Relaxed structures from a DFT study of Ir on In's site in InAl3As4 (P-43m)

They can include metastable forms and reference structures, such as a clean host or a free molecule. Learned potentials proposed many of the starting structures, and made any amorphous part.

A periodic cell (Al18As24In5Ir, charge -2), relaxed in HSE06:
48
Lattice="-5.7807 -5.7807 5.7807 -5.7807 5.7807 5.7807 -5.7807 0 -11.5614" pbc="T T T"
As -7.211 -1.217 -10.108
As -7.361 1.553 -7.271
As -10.079 -1.574 -7.247
Ir -11.55 -5.73 -5.776
In -11.551 -0.001 -5.779
In -5.845 0.013 -5.808
Al -8.733 3.045 -5.818
Al -8.74 -3.036 -5.746
As -10.089 -4.533 -4.293
As -13.022 -1.568 -4.306
As -7.335 -1.533 -4.3
As -10.066 1.58 -4.295
Al -11.531 -3.025 -2.953
Al -11.597 3.028 -2.951
Al -5.792 -2.868 -2.882
Al -14.39 -0.023 -2.92
Al -8.69 0.028 -2.921
Al -2.919 0.016 -2.941
As -10.06 -1.527 -1.551
As -13.032 1.539 -1.55
As -4.28 -1.48 -1.515
As -7.276 1.506 -1.508
As -10.048 4.288 -1.48
As -7.237 -4.26 -1.448
As -15.89 -1.218 -1.444
Al -8.661 -2.853 0.008
In -11.547 0.011 -0.032
In -5.769 0.011 0.041
Al -8.662 2.893 0.007
As -10.089 -4.262 1.459
As -13.041 -1.478 1.523
As -10.046 1.506 1.524
As -7.274 4.289 1.49
As -7.257 -1.525 1.563
As -4.29 1.541 1.561
Al -11.534 -2.869 2.891
Al -8.632 0.026 2.932
Al -2.933 -0.024 2.929
Al -5.792 -3.03 2.964
Al -14.404 0.016 2.951
Al -5.727 3.029 2.962
As -7.237 -4.536 4.308
As -9.989 -1.535 4.308
As -7.259 1.581 4.305
Al -8.583 -3.032 5.756
In -11.478 0.013 5.814
Al -8.591 3.045 5.831
As -9.963 1.551 7.28

A periodic cell (Al18As24In5Ir, charge -1, net moment 1 μB), relaxed in HSE06:
48
Lattice="-5.7807 -5.7807 5.7807 -5.7807 5.7807 5.7807 -5.7807 0 -11.5614" pbc="T T T"
As -10.087 -1.546 -7.251
As -7.323 1.552 -7.264
Al -8.735 -3 -5.774
In -11.552 0.024 -5.785
In -5.812 0.009 -5.787
Al -8.699 3.016 -5.809
Ir -11.546 5.587 -5.792
As -10.182 -4.515 -4.407
As -13.017 -1.541 -4.316
As -7.334 -1.533 -4.306
As -10.06 1.58 -4.296
Al -11.54 -2.997 -2.963
Al -14.356 0.031 -2.976
Al -5.795 -2.877 -2.898
Al -8.686 0.023 -2.922
Al -2.868 0.017 -2.873
Al -11.582 3.021 -2.95
As -10.055 -1.536 -1.556
As -13.028 1.555 -1.556
As -7.278 -4.275 -1.504
As -4.29 -1.484 -1.518
As -15.796 -1.26 -1.525
As -7.279 1.502 -1.506
As -10.045 4.298 -1.497
Al -8.664 -2.878 0.001
In -11.547 0.008 -0.046
In -5.777 0.003 0.041
Al -8.664 2.9 0
As -10.052 -4.276 1.505
As -13.037 -1.479 1.513
As -1.518 -1.243 1.51
As -10.048 1.504 1.507
As -7.282 4.301 1.493
As -7.269 -1.538 1.557
As -4.303 1.551 1.553
Al -11.536 -2.877 2.894
Al -14.46 0.018 2.871
Al -8.641 0.023 2.919
Al -5.748 3.018 2.942
Al -5.787 -3.003 2.963
Al -2.969 0.029 2.97
As -9.995 -1.534 4.301
As -7.268 1.58 4.294
As -7.155 -4.515 4.413
Al -8.597 -2.995 5.776
In -11.513 0.01 5.78
Al -8.623 3.021 5.809
As -10.002 1.553 7.26

A periodic cell (Al18As24In5Ir, charge +2), relaxed in DD-RSH-CAM with forces of up to 0.12 eV/Å left:
48
Lattice="-5.7807 -5.7807 5.7807 -5.7807 5.7807 5.7807 -5.7807 0 -11.5614" pbc="T T T"
Al -8.653 0.081 -8.681
As -7.315 1.55 -7.248
Al -8.679 -2.894 -5.862
In -5.797 -0.003 -5.753
Al -8.695 2.928 -5.709
As -10.194 -4.403 -4.419
As -7.327 -1.552 -4.294
As -10.047 1.483 -4.274
Al -11.631 -2.899 -2.908
Al -2.882 -0.059 -2.878
Al -8.664 -0.028 -2.891
Al -11.486 2.928 -2.927
Al -5.769 2.863 -2.879
As -7.318 -4.295 -1.551
As -10.049 -1.57 -1.55
As -13.04 1.552 -1.561
As -4.319 -1.504 -1.517
As -7.287 1.484 -1.505
As -10.057 4.293 -1.489
As -15.97 -1.353 -1.37
In -11.539 -0.008 -0.059
Al -8.67 -2.929 -0.007
In -5.796 -0.005 0.038
Al -8.671 2.873 -0.009
As -1.387 -1.363 1.368
As -10.026 -4.294 1.535
As -7.288 -1.564 1.531
As -13.021 -1.499 1.498
As -10.054 1.486 1.489
As -7.286 4.296 1.471
As -4.306 1.554 1.552
Al -5.716 -2.9 2.89
Al -14.458 -0.061 2.862
Al -8.678 -0.029 2.873
Al -11.577 2.862 2.86
Al -5.862 2.932 2.913
As -4.246 -1.476 4.232
As -10.012 -1.557 4.275
As -7.298 1.482 4.26
As -7.152 -4.402 4.408
In -11.541 -0.007 5.731
Al -8.65 2.925 5.696
Ir -5.788 -5.768 5.781
In -5.779 0.006 5.772
Al -8.662 -2.896 5.851
As -10.033 1.546 7.236
As -7.318 -1.468 7.314
Al -8.692 0.083 8.667

A periodic cell (Al18As24In5Ir, charge +1, net moment 1 μB), relaxed in DD-RSH-CAM:
48
Lattice="-5.7807 -5.7807 5.7807 -5.7807 5.7807 5.7807 -5.7807 0 -11.5614" pbc="T T T"
As -7.303 1.537 -7.262
Al -8.684 -2.921 -5.847
In -5.785 -0.003 -5.765
Al -8.672 2.946 -5.753
As -10.184 -4.433 -4.46
As -13.065 -1.492 -4.273
As -7.327 -1.542 -4.303
As -10.046 1.523 -4.289
Al -11.522 2.976 -2.959
Al -11.596 -2.944 -2.946
Al -8.672 -0.009 -2.904
Al -14.418 0.061 -2.922
Al -5.76 2.875 -2.874
Al -2.876 -0.041 -2.843
As -10.05 -1.568 -1.562
As -13.022 1.562 -1.573
As -7.32 -4.294 -1.547
As -4.323 -1.506 -1.506
As -7.285 1.488 -1.499
As -10.046 4.291 -1.504
As -15.854 -1.317 -1.423
In -11.537 -0.002 -0.065
Al -8.67 -2.915 -0.002
Al -8.667 2.885 -0.002
In -5.796 -0.003 0.053
As -1.481 -1.307 1.417
As -10.023 -4.295 1.54
As -13.013 -1.5 1.497
As -10.053 1.489 1.494
As -7.289 4.299 1.497
As -7.285 -1.565 1.554
As -4.319 1.56 1.567
Al -14.464 -0.043 2.837
Al -5.748 -2.947 2.941
Al -8.666 -0.008 2.897
Al -2.921 0.063 2.916
Al -11.582 2.873 2.866
Al -5.819 2.975 2.951
As -10.014 -1.541 4.293
As -4.274 -1.497 4.265
As -7.293 1.523 4.284
As -7.169 -4.429 4.464
Al -8.66 -2.916 5.843
In -11.549 0.001 5.754
In -5.777 0.014 5.775
Al -8.663 2.947 5.75
Ir -5.778 5.704 5.773
As -10.037 1.537 7.261

A periodic cell (Al18As24In5Ir, net moment 2 μB), relaxed in DD-RSH-CAM:
48
Lattice="-5.7807 -5.7807 5.7807 -5.7807 5.7807 5.7807 -5.7807 0 -11.5614" pbc="T T T"
As -7.334 1.547 -7.263
Al -8.712 -2.968 -5.798
In -5.821 -0.001 -5.785
Al -8.711 2.984 -5.776
As -10.13 -4.464 -4.344
As -7.332 -1.544 -4.298
As -10.06 1.536 -4.292
Al -11.571 -2.964 -2.933
Al -8.682 0 -2.912
Al -2.904 -0.021 -2.908
Al -5.767 2.884 -2.886
Al -11.549 2.979 -2.944
As -10.056 -1.548 -1.551
As -13.038 1.546 -1.559
As -7.279 -4.284 -1.503
As -4.301 -1.497 -1.517
As -7.286 1.489 -1.508
As -10.052 4.286 -1.49
Al -8.669 -2.897 -0.002
In -11.548 0 -0.047
In -5.787 -0.003 0.037
Al -8.669 2.881 -0.002
As -1.441 -1.295 1.435
As -10.062 -4.285 1.497
As -13.036 -1.493 1.507
As -7.28 -1.546 1.545
As -10.052 1.49 1.504
As -7.285 4.289 1.483
As -4.304 1.545 1.552
Al -5.771 -2.968 2.929
Al -14.435 -0.021 2.9
Al -8.657 -0.001 2.907
Al -2.918 0.029 2.915
Al -11.576 2.883 2.878
Al -5.79 2.979 2.936
As -7.217 -4.467 4.347
As -10.008 -1.547 4.29
As -4.28 -1.532 4.277
As -7.279 1.537 4.285
Ir -5.779 -5.776 5.779
Al -8.628 -2.966 5.793
In -11.515 0 5.774
In -5.778 0.002 5.775
Al -8.627 2.983 5.77
As -7.276 -1.527 7.276
As -10.005 1.547 7.26
Al -8.641 0.027 8.641
As -10.12 -1.299 10.119

A periodic cell (Al18As24In5Ir, charge -1, net moment 3 μB), relaxed in DD-RSH-CAM:
48
Lattice="-5.7807 -5.7807 5.7807 -5.7807 5.7807 5.7807 -5.7807 0 -11.5614" pbc="T T T"
Al -8.632 -0.014 -8.708
As -7.298 1.519 -7.29
Al -8.712 -2.924 -5.777
In -5.786 0.004 -5.792
Al -8.707 2.926 -5.806
As -10.151 -4.362 -4.371
As -7.299 -1.515 -4.289
As -10.055 1.514 -4.28
Al -11.557 -2.925 -2.935
Al -5.786 -2.884 -2.891
Al -8.674 0.001 -2.898
Al -2.848 0.023 -2.854
Al -11.583 2.925 -2.931
As -7.297 -4.282 -1.516
As -10.06 -1.52 -1.524
As -4.262 -1.507 -1.511
As -13.073 1.521 -1.523
As -7.281 1.504 -1.505
As -10.054 4.276 -1.519
Al -8.669 -2.887 -0.001
In -11.573 -0.003 -0.022
In -5.762 -0.001 0.011
Al -8.669 2.901 -0.002
As -1.412 -1.409 1.41
As -10.044 -4.283 1.51
As -13.075 -1.505 1.504
As -7.275 -1.516 1.516
As -10.06 1.504 1.499
As -4.267 1.521 1.519
As -7.284 4.279 1.511
Al -14.491 0.023 2.848
Al -11.555 -2.885 2.883
Al -5.785 -2.926 2.928
Al -8.666 0.001 2.891
Al -5.759 2.925 2.924
As -10.039 -1.517 4.281
As -4.26 -1.502 4.258
As -7.285 1.514 4.275
As -7.19 -4.362 4.367
Ir -5.779 -5.778 5.778
Al -8.627 -2.924 5.772
In -11.551 0.003 5.781
In -5.778 -0.01 5.776
Al -8.633 2.925 5.802
As -7.299 -1.498 7.296
As -10.043 1.518 7.285
Al -8.707 -0.013 8.703
As -10.148 -1.41 10.146

A periodic cell (Al18As24In5Ir, charge -2, net moment 2 μB), relaxed in DD-RSH-CAM:
48
Lattice="-5.7807 -5.7807 5.7807 -5.7807 5.7807 5.7807 -5.7807 0 -11.5614" pbc="T T T"
As -7.293 1.522 -7.291
Al -8.744 -2.963 -5.753
In -5.785 0.005 -5.797
Al -8.701 2.954 -5.834
As -10.217 -4.438 -4.443
As -7.312 -1.511 -4.298
As -10.062 1.55 -4.29
Al -11.531 -2.965 -2.972
Al -5.794 -2.87 -2.888
Al -8.684 0.021 -2.91
Al -11.611 2.962 -2.94
Al -2.823 0.056 -2.823
As -7.302 -4.278 -1.517
As -10.064 -1.519 -1.537
As -4.26 -1.499 -1.516
As -15.835 -1.379 -1.496
As -13.066 1.53 -1.522
As -7.278 1.51 -1.505
As -10.047 4.283 -1.527
Al -8.67 -2.871 0
In -11.576 -0.002 -0.028
In -5.761 -0.004 0.018
Al -8.67 2.91 -0.002
As -10.041 -4.279 1.514
As -13.078 -1.495 1.509
As -7.273 -1.516 1.533
As -1.489 -1.362 1.479
As -10.063 1.51 1.501
As -4.276 1.527 1.518
As -7.293 4.287 1.52
Al -14.517 0.055 2.818
Al -11.55 -2.87 2.882
Al -8.657 0.021 2.905
Al -2.903 -0.01 2.9
Al -5.733 2.959 2.932
Al -5.81 -2.968 2.967
As -10.029 -1.512 4.29
As -4.285 -1.521 4.284
As -7.28 1.55 4.287
As -7.128 -4.435 4.441
Al -8.599 -2.959 5.751
In -11.553 0.006 5.787
In -5.778 -0.004 5.775
Al -8.635 2.959 5.834
Ir -5.77 5.58 5.765
As -7.272 -1.516 7.271
As -10.047 1.525 7.285
Al -8.655 -0.005 8.654

A periodic cell (Al18As24In5Ir, charge -3, net moment 1 μB), relaxed in DD-RSH-CAM:
48
Lattice="-5.7807 -5.7807 5.7807 -5.7807 5.7807 5.7807 -5.7807 0 -11.5614" pbc="T T T"
As -7.012 -1.219 -10.268
Al -8.559 -0.049 -8.742
As -7.348 1.52 -7.223
Al -9.527 -3.706 -6.282
Ir -11.278 -5.352 -5.829
In -11.496 -0.03 -5.79
Al -8.772 2.974 -5.796
In -5.888 -0.029 -5.664
As -13.021 -1.568 -4.317
As -7.434 -1.612 -4.32
As -10.069 1.534 -4.236
As -9.996 -4.322 -3.993
Al -11.642 2.997 -2.951
Al -5.848 -2.769 -2.875
Al -14.43 -0.092 -2.91
Al -8.617 -0.017 -2.91
Al -2.856 0.037 -2.884
Al -11.573 -2.931 -2.828
As -13.118 1.507 -1.571
As -4.236 -1.484 -1.488
As -10.096 -1.438 -1.473
As -7.286 1.541 -1.491
As -7.238 -4.255 -1.426
As -10.112 4.252 -1.414
Al -8.701 -2.849 -0.004
In -11.62 0.079 0.024
In -5.732 0.058 0.004
Al -8.682 2.891 0.045
As -10.059 -4.259 1.503
As -13.092 -1.479 1.536
As -7.307 -1.439 1.462
As -4.22 1.542 1.534
As -7.255 4.281 1.513
As -10.091 1.549 1.573
Al -5.834 -2.878 2.841
Al -11.552 -2.858 2.891
Al -8.661 0.041 2.917
Al -14.437 -0.038 3.044
Al -5.707 2.966 2.96
As -7.146 -4.387 4.249
As -4.274 -1.525 4.184
As -10.013 -1.511 4.296
As -7.246 1.534 4.304
Al -8.56 -2.99 5.711
In -11.479 0.036 5.835
Al -8.534 3.023 5.848
As -9.958 1.563 7.298
As -10.172 -1.298 10.171

A periodic cell (Al18As24In5Ir, charge -4), relaxed in DD-RSH-CAM:
48
Lattice="-5.7807 -5.7807 5.7807 -5.7807 5.7807 5.7807 -5.7807 0 -11.5614" pbc="T T T"
Al -8.553 -0.067 -8.764
As -9.998 -1.457 -7.309
As -7.285 1.503 -7.323
Al -8.732 2.914 -5.866
Al -8.802 -2.972 -5.731
In -5.737 0.102 -5.743
As -10.357 -4.504 -4.561
As -7.301 -1.513 -4.315
As -10.075 1.516 -4.289
As -13.111 -1.447 -4.222
Al -11.557 -2.979 -3.03
Al -5.795 -2.89 -2.891
Al -8.681 0.006 -2.921
Al -11.634 2.93 -2.934
Al -2.002 -0.519 -2.024
As -10.089 -1.526 -1.58
As -7.284 1.542 -1.56
As -7.39 -4.255 -1.539
As -4.231 -1.589 -1.48
As -13.126 1.529 -1.506
As -10.083 4.291 -1.515
In -11.621 -0.032 -0.063
In -5.734 0.02 -0.085
Al -8.777 -2.885 0.029
Al -8.681 2.903 -0.006
As -7.289 -1.446 1.429
As -13.135 -1.494 1.482
As -10.095 1.483 1.466
As -4.207 1.457 1.459
As -7.251 4.193 1.537
As -9.956 -4.324 1.616
Al -11.534 -2.872 2.781
Al -14.605 0.075 2.762
Al -5.781 -2.813 2.896
Al -8.675 0.01 2.883
Al -5.667 2.844 2.886
As -7.248 -4.017 4.317
As -10.13 -1.44 4.269
As -7.296 1.517 4.269
As -4.427 4.327 4.379
Ir -6.11 5.669 5.432
Al -8.674 -2.81 5.779
In -11.665 0.035 5.795
In -5.802 -0.036 5.764
Al -8.669 2.852 5.9
As -7.168 4.338 7.134
As -10.117 1.467 7.34
Al -8.787 -0.05 8.785

A periodic cell (Al18As24In5Ir), relaxed in DD-RSH-CAM:
48
Lattice="-5.7807 -5.7807 5.7807 -5.7807 5.7807 5.7807 -5.7807 0 -11.5614" pbc="T T T"
As -7.301 1.527 -7.268
Al -8.71 -2.964 -5.827
In -5.787 -0.006 -5.769
Al -8.661 2.979 -5.798
As -10.218 -4.493 -4.504
As -13.031 -1.516 -4.308
As -7.342 -1.541 -4.31
As -10.053 1.57 -4.306
Al -11.574 -2.99 -2.981
Al -14.356 0.05 -2.974
Al -11.559 3.021 -2.971
Al -5.807 -2.897 -2.916
Al -8.687 0.014 -2.92
Al -2.866 -0.018 -2.817
As -10.051 -1.57 -1.58
As -13.016 1.567 -1.581
As -7.319 -4.291 -1.548
As -4.328 -1.502 -1.504
As -15.764 -1.274 -1.499
As -7.284 1.487 -1.494
As -10.04 4.3 -1.51
In -11.538 -0.003 -0.079
Al -8.671 -2.904 -0.001
Al -8.667 2.894 0
In -5.796 -0.008 0.067
As -10.027 -4.291 1.542
As -13.01 -1.495 1.495
As -1.554 -1.246 1.479
As -10.055 1.489 1.491
As -7.295 4.309 1.506
As -7.287 -1.567 1.574
As -4.328 1.562 1.575
Al -14.478 -0.021 2.813
Al -11.538 -2.895 2.91
Al -8.654 0.015 2.916
Al -5.774 -2.992 2.979
Al -2.978 0.05 2.964
Al -5.783 3.015 2.96
As -10.001 -1.539 4.302
As -4.304 -1.521 4.297
As -7.289 1.571 4.304
As -7.139 -4.488 4.51
Al -8.638 -2.958 5.825
In -11.548 0.002 5.759
In -5.776 0.029 5.774
Al -8.672 2.986 5.8
Ir -5.769 5.55 5.761
As -10.038 1.531 7.269

A periodic cell (Al18As24In5Ir, charge -2), relaxed in DD-RSH-CAM:
48
Lattice="-5.7807 -5.7807 5.7807 -5.7807 5.7807 5.7807 -5.7807 0 -11.5614" pbc="T T T"
As -7.206 -1.208 -10.113
As -7.365 1.556 -7.273
As -10.078 -1.576 -7.248
Ir -11.55 -5.727 -5.776
In -11.551 -0.001 -5.779
In -5.848 0.013 -5.81
Al -8.736 3.049 -5.821
Al -8.743 -3.039 -5.744
As -10.092 -4.542 -4.296
As -13.023 -1.569 -4.305
As -7.338 -1.535 -4.3
As -10.066 1.583 -4.295
Al -11.53 -3.029 -2.956
Al -11.601 3.032 -2.954
Al -5.792 -2.868 -2.881
Al -14.39 -0.025 -2.919
Al -8.691 0.028 -2.922
Al -2.918 0.016 -2.941
As -10.06 -1.53 -1.554
As -13.033 1.542 -1.552
As -4.279 -1.481 -1.515
As -7.277 1.506 -1.509
As -10.048 4.286 -1.481
As -7.236 -4.26 -1.447
As -15.896 -1.208 -1.439
Al -8.661 -2.852 0.008
In -11.548 0.011 -0.035
In -5.769 0.011 0.043
Al -8.662 2.893 0.007
As -10.09 -4.262 1.458
As -13.042 -1.478 1.522
As -10.046 1.506 1.525
As -7.273 4.288 1.491
As -7.257 -1.527 1.566
As -4.288 1.544 1.563
Al -11.534 -2.869 2.891
Al -8.631 0.026 2.934
Al -2.932 -0.026 2.928
Al -5.794 -3.033 2.967
Al -14.405 0.016 2.951
Al -5.724 3.033 2.966
As -7.232 -4.545 4.31
As -9.986 -1.538 4.309
As -7.259 1.584 4.306
Al -8.578 -3.036 5.754
In -11.476 0.013 5.815
Al -8.588 3.048 5.834
As -9.96 1.554 7.282

A periodic cell (Al18As24In5Ir, charge -1, net moment 1 μB), relaxed in DD-RSH-CAM:
48
Lattice="-5.7807 -5.7807 5.7807 -5.7807 5.7807 5.7807 -5.7807 0 -11.5614" pbc="T T T"
As -10.088 -1.549 -7.25
As -7.325 1.556 -7.264
Al -8.739 -3.003 -5.771
In -11.551 0.023 -5.785
In -5.813 0.009 -5.787
Al -8.702 3.021 -5.811
Ir -11.548 5.571 -5.791
As -10.188 -4.525 -4.414
As -13.016 -1.544 -4.316
As -7.336 -1.535 -4.307
As -10.06 1.583 -4.297
Al -11.536 -3.001 -2.967
Al -14.352 0.033 -2.98
Al -11.584 3.024 -2.951
Al -5.795 -2.877 -2.897
Al -8.687 0.024 -2.923
Al -2.865 0.02 -2.871
As -10.055 -1.539 -1.56
As -13.029 1.559 -1.557
As -7.278 -4.275 -1.504
As -4.288 -1.484 -1.519
As -15.795 -1.251 -1.527
As -7.28 1.502 -1.507
As -10.044 4.298 -1.499
Al -8.664 -2.878 0.001
In -11.547 0.007 -0.048
In -5.777 0.003 0.042
Al -8.664 2.901 0
As -10.051 -4.276 1.505
As -13.039 -1.478 1.514
As -1.522 -1.236 1.514
As -10.047 1.504 1.508
As -7.282 4.301 1.495
As -7.269 -1.54 1.56
As -4.302 1.556 1.554
Al -11.537 -2.876 2.894
Al -14.463 0.021 2.869
Al -8.64 0.023 2.921
Al -5.746 3.022 2.945
Al -5.79 -3.006 2.966
Al -2.973 0.032 2.974
As -9.992 -1.537 4.301
As -7.268 1.583 4.295
As -7.147 -4.525 4.418
Al -8.591 -3 5.772
In -11.511 0.01 5.78
Al -8.62 3.025 5.811
As -10.001 1.557 7.261

A periodic cell (Al18As24In5Ir, net moment 2 μB), relaxed in HSE06 with forces of up to 0.10 eV/Å left:
48
Lattice="-5.7807 -5.7807 5.7807 -5.7807 5.7807 5.7807 -5.7807 0 -11.5614" pbc="T T T"
Al -8.616 0.016 -8.673
As -10.03 -1.474 -7.295
As -7.313 1.532 -7.231
Al -8.738 -2.918 -5.783
Al -8.752 2.924 -5.755
In -5.797 0.001 -5.745
As -10.269 -4.338 -4.372
As -7.324 -1.534 -4.277
As -12.931 4.361 -4.316
As -10.072 1.486 -4.247
Al -11.618 -2.884 -2.875
Al -5.79 -2.894 -2.89
Al -8.672 -0.016 -2.873
Al -11.575 2.877 -2.87
Al -5.788 2.895 -2.888
Al -2.806 0.004 -2.837
As -7.327 -4.289 -1.535
As -10.075 -1.519 -1.498
As -4.251 -1.512 -1.513
As -13.105 1.497 -1.492
As -7.272 1.488 -1.493
As -10.085 4.276 -1.484
Al -8.681 -2.906 0.005
In -11.587 -0.005 0.005
In -5.748 -0.012 0.01
Al -8.67 2.893 0
As -10.032 -4.29 1.548
As -13.099 -1.496 1.515
As -7.277 -1.526 1.502
As -10.063 1.504 1.504
As -4.247 1.505 1.513
As -7.267 4.282 1.495
Al -5.731 -2.874 2.886
Al -14.543 0.003 2.853
Al -8.675 -0.015 2.879
Al -5.78 2.886 2.888
As -10.03 -1.533 4.276
As -7.282 1.493 4.264
As -4.412 4.36 4.335
As -7.087 -4.321 4.383
In -11.551 0.002 5.747
Al -8.615 -2.909 5.798
In -5.791 -0.009 5.782
Al -8.597 2.93 5.774
Ir -5.79 5.751 5.782
As -10.044 1.542 7.236
As -7.314 -1.474 7.314
Al -8.741 0.024 8.679
